First-principles data

Calculations on an N atom (bonded to 2 C and Zr, and to Si of the surface; one of 2 alike) of intact adsorbed Zr(NMe2)4 on dried amorphous SiO2, with strained, exposed Si and 1.4 free OH per nm² (coverage 0.69 per nm²) with PBEsol ΔSCF on r2SCAN+rVV10 geometries (remark: its lab check passed, but had no case like this; one small patch, and a learned potential made the glass; the surface is metastable, as it has a lower form) yield an EB(N 1s) (adsorbate-free surface E_vac = 0, calibrated to one experimental line) of 405.12 eV.
Calculations on a surface N atom (bonded to 2 H, and to O of the adsorbate; donating an H bond to O; 2.0 Å above the adsorbate-free surface's top heavy atom) beside reacted O3 (split into HO2 (with H from the slab, on Hf) and H2NO (with NH2 from the slab, with no bond to the surface)) on aminated monoclinic HfO2(001) (bridging NH2: 3.8 nm⁻², bridging OH: 3.8 nm⁻²) (coverage = 0.95/nm2) with HSE06 ΔSCF on r2SCAN+rVV10 geometries (remark: its lab check passed, but had no case like this; the surface is metastable, as it has a lower form; other products may be lower; less sure, as electrons probably drifted into a level that the hole pulls down) yield an EB(N 1s) (adsorbate-free surface E_vac = 0, calibrated to one experimental line) of 407.29 eV.
With r2SCAN ΔSCF on r2SCAN+rVV10 geometries, we obtain for an N atom (in C2H8NSi; bonded to 2 C and Si, and to Si of the surface) of reacted SiH3(NMe2) (split into C2H8NSi (on N and Si) and H (on Si)) on bare β-Si3N4(0001) (coverage 0.67 per nm²) (remark: its lab check passed, but had no case like this; the surface is metastable, as it has a lower form; other products may be lower) an EB(N 1s) (adsorbate-free surface E_vac = 0, calibrated to one experimental line) of 406.21 eV, an EB(N 1s) − EB(substrate N 1s) of 3.57 eV, a N 1s initial-state shift vs. the substrate line of 3.21 eV and a relaxation contribution to the N 1s chemical shift with respect to the substrate peak of 0.36 eV.
With PBEsol ΔSCF on r2SCAN+rVV10 geometries, we obtain for a surface N atom (bonded to H and 3 Ti, and to Ti of the adsorbate; level with the adsorbate-free surface's top heavy atom; one of 2 alike) beside the adsorbed product of the step N-Ti(NEtMe)3* + NH3 → N-Ti(NH2)(NEtMe)2* + HNEtMe (earlier: Ti(NEtMe)4 binds at N-H and loses NEtMe as HNEtMe) on (111) face of TiN with NH filling all positions of the missing next nitrogen layer (coverage = 1.08/nm2) (remark: its lab check passed, but had no case like this; an idealized termination; the product may have lower forms) a N 1s BE (vs. EF, one-point calibration to experiment) of 396.84 eV and an EB(N 1s) − EB(substrate N 1s) of -0.59 eV.
Calculations on an N atom (in a molecule with no bond to the surface; bonded to 3 C) of intact adsorbed NEt3 on clean Cu(111) (coverage = 1.14/nm2) with RPBE ΔSCF on r2SCAN+rVV10 geometries (remark: its lab check passed, but had no case like this; a charge-transfer final state, so the main line may lie higher) yield a N 1s BE (vs. EF, one-point calibration to experiment) of 398.95 eV.
With HSE06 ΔSCF on r2SCAN+rVV10 geometries, we obtain for an N atom (in C4H12NSi; bonded to 2 C and Si) of the adsorbed product of the step SiH2(NEt2)2 → SiH2(NEt2)* + NEt2* on clean Ge(100)-p(2×2) with buckled dimers (coverage = 0.78/nm2) (remark: its lab check passed, but had no case like this; the product may have lower forms) an EB(N 1s) (adsorbate-free surface E_vac = 0, calibrated to one experimental line) of 402.76 eV.
Calculations on an N atom (bonded to 3 H, and to Zn of the surface; donating 2 H bonds to O) of intact adsorbed NH3 on hydroxylated wurtzite ZnO(0001) surface with 5.6 OH per nm² in bridge sites (coverage = 0.92/nm2) with PBEsol ΔSCF on r2SCAN+rVV10 geometries (remark: the slab has an unscreened polarization field; the slab's own field lowers the top's lines by roughly 0.2 eV against the substrate's; a bond of the surface opens) yield an EB(N 1s) (adsorbate-free surface E_vac = 0, calibrated to one experimental line) of 402.67 eV.
Calculations on a surface N atom (bonded to 2 Al, and to C of the adsorbate; 0.1 Å above the adsorbate-free surface's top heavy atom; one of 2 alike) beside reacted hexafluorobutadiene (split into 3 × F (on Al) and C4F3 (on Al and N)) on clean AlN(10-10) surface (coverage = 1.08/nm2) with r2SCAN ΔSCF on r2SCAN+rVV10 geometries (remark: its lab check passed, but had no case like this; other products may be lower) yield an EB(N 1s) (adsorbate-free surface E_vac = 0, calibrated to one experimental line) of 403.15 eV, an EB(N 1s) − EB(substrate N 1s) of 2.04 eV, a N 1s initial-state shift vs. the substrate line of 1.58 eV and a relaxation contribution to the N 1s chemical shift with respect to the substrate peak of 0.46 eV.
With PBEsol ΔSCF on r2SCAN+rVV10 geometries, we obtain for an N atom (bonded to 2 C and Sn; N-C 1.43 to 1.44 Å, N-Sn 2.13 Å) of intact adsorbed Sn(NMe2)4 on clean c-TaN(100) with a distorted structure (coverage = 0.65/nm2) (remark: its lab check passed, but had no case like this; the thin slab distorts; the surface is metastable, as it has a lower form; the slab is probably too thin, so it may be 0.4 eV off; at best metastable, as a reacted form is lower) a N 1s BE (vs. EF, one-point calibration to experiment) of 398.79 eV and an EB(N 1s) − EB(substrate N 1s) of 0.15 eV.
With r2SCAN ΔSCF on r2SCAN+rVV10 geometries, we obtain for an N atom (bonded to 2 C and Si, and to Ti of the surface) of intact adsorbed SiMe2(NMe2)2 on (001)-oriented anatase TiO2 after surface hydroxylation (4.7 × 10¹⁴ terminal OH groups/cm²) (coverage = 0.78/nm2) (remark: its lab check passed, but had no case like this; the real surface's full reconstruction is left out; at best metastable, as a reacted form is lower) an EB(N 1s) (adsorbate-free surface E_vac = 0, calibrated to one experimental line) of 404.03 eV.
Calculations on an added N atom (bonded to 1 Ti at 1.77 Å and 1 Ta at 1.88 Å with an angle of 169°; 2.0 Å into the amorphous Ta2O5 from the electrode's outer plane) at N on O's site (2.0 Å into the amorphous Ta2O5 from the electrode's outer plane) in a stack of TiN(001)/a-Ta2O5/TiN(001) MIM structure with 5.2 added oxygen atoms per nm² with PBEsol ΔSCF on r2SCAN geometries (remark: atoms' shifts narrowly missed their lab check; one small model of the interface) yield a Fermi-level-referenced N 1s binding energy (calibrated with one measured line) of 395.56 eV, a N 1s binding energy shift with respect to the average peak position within the electrode without the defect of -1.91 eV, an initial-state N 1s CLS vs. the mean electrode-interior line without the defect of -2.07 eV and a final-state shift ΔE_final(N 1s) from the defect-free electrode-interior average of 0.16 eV.
Calculations on an N atom (in C6H18N3Ti; bonded to 2 C and Ti, and to Ir of the surface; one of 2 alike) of the adsorbed product of the step Ti(NMe2)4 → Ti(NMe2)3* + NMe2* on clean Ir(111) (coverage = 0.98/nm2) with PBEsol ΔSCF on r2SCAN+rVV10 geometries (remark: its lab check passed, but had no case like this; the product may have lower forms) yield a N 1s BE (vs. EF, one-point calibration to experiment) of 398.76 eV.